DFT results

Calculations on SiH2Cl2 adsorbed on bare rutile SnO2(110) (coverage 0.78 per nm², intact) with rev-vdW-DF2//r²SCAN+rVV10 (remark: not checked against measurements; depends on the slab's thickness; at best metastable, as a reacted form is lower in r2SCAN+rVV10) yield an adsorption energy (negative if bound) of -0.91 eV.

Calculations on InMe3 adsorbed on Ge(100)-(2×1), with one H on each dimer atom (coverage 0.78 per nm², intact) with HSE06-D3//r²SCAN+rVV10 (remark: not checked against measurements; at best metastable, as a reacted form is lower in r2SCAN+rVV10) yield an adsorption energy (negative if bound) of -0.69 eV.

Calculations on Mo(CO)6 on amorphous SiO2 with 4.1 Si-CH3 groups/nm² (coverage 0.69 per nm², intact) with HSE06-D3//r²SCAN+rVV10 (remark: not checked against measurements; one small patch, and a learned potential made the glass) yield an adsorption energy (negative if bound) of -0.66 eV.

Calculations on HCOOH adsorbed on H-terminated Si(111), with one H on each top Si atom (coverage 0.87 per nm², intact) with ωB97M-V//r²SCAN+rVV10 (remark: not checked against measurements) yield an adsorption energy (negative if bound) of -0.20 eV.